First-principles data

| Crystal | Symmetry | System | Functional | Remark | Result |
|---|---|---|---|---|---|
| Ru5Pt3 | P-6m2, hexagonal | Pt-site Au (Au_Pt) (next to 9 Pt and 3 Ru), 8.33% Au | DFT-PBEsol | - | electronic DOS in a window of about ±0.4 eV centered on the Fermi energy 0.991 states/eV per atom |
| Ga3N2As | P3m1, trigonal | - | DFT-r2SCAN | - | electronic DOS in a window of about ±0.4 eV centered on the Fermi energy 0.090 states/eV per atom |
| Hf2CoCu | P4/mmm, tetragonal | neutral Hf antisite on the Co site (Hf_Co), 32-atom cell | DFT-PBEsol | - | electronic DOS in a window of about ±0.4 eV centered on the Fermi energy 0.950 states/eV per atom; spin polarization around the Fermi energy 1.03 %; cell spin magnetic moment 0.867 μ_B; maximum atom-resolved spin moment 0.367 μ_B |
| Au3Cd | Pm-3m, cubic | - | DFT-PBE | doubtful | electronic DOS in a window of about ±0.4 eV centered on the Fermi energy 0.328 states/eV per atom |
| Ti2InN3 | P-3m1 | - | DFT-PBE | - | electronic DOS in a window of about ±0.4 eV centered on the Fermi energy 0.285 states/eV per atom |
| Ti4TeS3 | P-6m2, hexagonal | Ti-site W (W_Ti) (3-fold site), 25% W | DFT-PBE | - | electronic DOS in a window of about ±0.4 eV centered on the Fermi energy 0.805 states/eV per atom |
| Ta2NbC3 | C2/m, monoclinic | C-site S (S_C) (site 2 of 2), 1 in 15 | DFT-PBE | - | electronic DOS in a window of about ±0.4 eV centered on the Fermi energy 0.346 states/eV per atom |
| Nb2WCN2 | P3m1, trigonal | - | DFT-r2SCAN | - | electronic DOS in a window of about ±0.4 eV centered on the Fermi energy 0.150 states/eV per atom |